## freestanding 10-cation-layer (010) slab cleaved from bulk C2/m β-Ga₂O₃, indexed with a = 12.2 Å, b = 3.0 Å, c = 5.8 Å, coverage of 3 NH₃ per 69 Å² on each surface
r2SCAN+rVV10 results
remark: not checked against measurements
average surface M–O_3c bond length: 1.90 Å
average Bader charge of 3-fold coordinated surface O: -1.29 e
average bond length of surface OH bonded to 1 metal atom: 1.93 Å
mean net Bader charge of OH attached to 1 cation at the surface: -0.71 e
avg. M–OH bond length (surface OH, bound to 2 cations): 2.02 Å
average Bader charge on surface OH groups coordinated to 2 metal atoms: -0.66 e